BaSr5ZrO8 (Immm) by rigid-ion Morse (force field) => bulk modulus B<sub>0</sub> 68 GPa
monoclinic InNa<sub>2</sub>S<sub>4</sub>Tl (P2/m), Hg-for-Tl substitution, 1 in every 4 substituted by DFT (LDA) (remark: doubtful: the moment doesn't fit the electron count, so bands are partly filled on this k-mesh) => total spin moment per cell 0.528 μB, maximum local spin moment 0.051 μB
monoclinic Ge<sub>2</sub>La<sub>3</sub>Pt<sub>4</sub> (C2/m), neutral La vacancy (site 2 of 2), relative to the pure elements, supercell of 27 atoms by DFT (r2SCAN) (remark: doubtful: it includes the strain energy of another functional's geometry) => defect formation enthalpy ΔH<sub>f</sub> 4.58 eV
cubic Al<sub>6</sub>Ca<sub>4</sub>O<sub>13</sub> (I-43m), Y-for-Ca substitution, 1 in every 8 substituted by r²SCAN+D3(BJ)-ATM => substitution energy 0.90 eV
monoclinic GeO<sub>5</sub>SnSr (C2/c), neutral O interstitial, relative to the pure elements, supercell of 32 atoms by MACE-MPA-0 (machine-learned potential) => defect formation enthalpy ΔH<sub>f</sub> 1.78 eV
zinc-blende AlSb, Ge-for-Al substitution, 1 in every 27 substituted by mBEEF (remark: doubtful: it includes the strain energy of another functional's geometry) => substitution energy 1.43 eV
half-Heusler PtSbYb, neutral N interstitial, 24 atoms/cell by DFT (r2SCAN) (remark: doubtful) => mean density of states in a window of roughly ±0.4 eV centred on E<sub>F</sub> 4.627 states/eV per atom
triclinic SSe<sub>7</sub>Sn<sub>3</sub>Zr (P1), neutral Sn interstitial, relative to the pure elements, supercell of 24 atoms by PET-OMat-S+D3(BJ) (machine-learned potential) => defect formation enthalpy ΔH<sub>f</sub> -0.24 eV